{"compound": "ZrSiO4", "space_group": "I41/amd", "system": "Si on Zr's site", "method": "r2SCAN with HSE06 band edges", "unpaired electron count at charge +3": 1, "unpaired electron count at charge +2": 0.00, "unpaired electron count at charge +1": 1, "unpaired electron count at charge 0": 0.00, "unpaired electron count at charge -1": 1, "unpaired electron count at charge -2": 0.00}
{"compound": "monoclinic Ca1 Ge1 O5 Si1", "space_group": "No. 15", "system": "(100) slab, top layer O, then O and CaGeSiO, from the bulk band edges", "method": "r2SCAN", "electron affinity χ [eV]": 2.73}
{"compound": "monoclinic As1 Bi1 Ir2 Ti2", "space_group": "No. 6", "system": "tin on the arsenic site, Wyckoff site 1b, x = 0.62, y = 0.5, z = 0.39, growth conditions minimizing the defect formation energy", "method": "r2SCAN with HSE06 band edges", "defect formation energy E^f for a mid-gap Fermi level [eV]": -0.52}
{"compound": "HfO2", "space_group": "Pca21", "method": "r2SCAN with HSE06 band edges", "p-type pinning level above the valence band edge [eV]": 0.96, "EC − EF at the n-type dopability limit [eV]": 0.37}
{"compound": "PtGeSe", "space_group": "Pca21", "system": "Ge vacancy", "method": "r2SCAN with HSE06 band edges", "unpaired electron count at charge +2": 0.00, "unpaired electron count at charge +1": 1, "unpaired electron count at charge 0": 0.00}
{"compound": "Sn3GeO8", "space_group": "Immm", "system": "Dy on Sn's site, site 2a at 0 0 0, in the growth that favours it most", "method": "r2SCAN with HSE06 band edges", "remark": "further charges may be stable", "E_form at the VBM (q = +1) [eV]": 3.66, "E_form at the VBM (q = 0) [eV]": 3.12, "E_form at the VBM (q = -1) [eV]": 4.05}
{"compound": "orthorhombic Ba1 O3 Ti1", "space_group": "No. 20", "system": "(001) slab, top layer O (out of BaO₃), then Ti, from the bulk band edges", "method": "HSE06", "electron affinity χ [eV]": 5.53, "measured": "Ba1 O3 Ti1 (phase not stated): electron affinity 3.82 eV (conduction band minimum relative to vacuum)"}
{"compound": "triclinic Al1 C1 Cl4 Cu1 O1", "space_group": "No. 2", "system": "(011) slab, top layer O (out of OCl), then C, Cl (out of OCl) and Cu, from the bulk band edges", "method": "r2SCAN+rVV10", "ionisation energy [eV]": 6.69}
{"compound": "SrSi7N10", "space_group": "Pc", "method": "r2SCAN with HSE06 band edges", "EC − EF at the n-type dopability limit [eV]": 1.01}
{"compound": "monoclinic As1 Ba6 P2", "space_group": "No. 12", "method": "r2SCAN+rVV10", "single-layer thickness (outermost atoms, center to center) [Å]": 3.49, "interlayer d-spacing of the bulk [Å]": 7.75, "minimum interatomic separation between neighbouring layers [Å]": 4.99}
{"compound": "ZrSe₂.₂₅S₀.₇₅", "space_group": "No. 11", "system": "chemically disordered alloy", "method": "HSE06", "computed band gap [eV]": 1.31}
{"compound": "Cr3Ge", "space_group": "Pm-3n", "system": "(110) surface, ending in Cr over Cr and Cr", "method": "r2SCAN", "WF [eV]": 3.99}
{"compound": "WMoS4", "space_group": "P-6m2", "system": "(0001) surface, ending in S over W, from the bulk band edges", "method": "HSE06", "electron affinity χ [eV]": 4.20}
{"compound": "monoclinic Co1 In1 S3 Ti1", "space_group": "No. 11", "system": "(001) slab, top layer S, then TiS", "method": "r2SCAN", "outward relaxation of surface S atoms relative to the slab center [Å]": 0.18}
{"compound": "triclinic Nb3 O24 Sc11", "space_group": "No. 1", "system": "self-localized hole", "method": "r2SCAN", "trapping energy [eV]": 0.74, "level energy relative to the VBM (E − E_VBM) [eV]": 1.94, "lattice distortion energy [eV]": 1.20}
{"compound": "tetragonal ordered Hf₀.₅Ti₀.₅O₂", "space_group": "No. 88", "system": "(112) slab, top layer O, then 2 O, from the bulk band edges", "method": "HSE06", "ionisation energy [eV]": 7.89}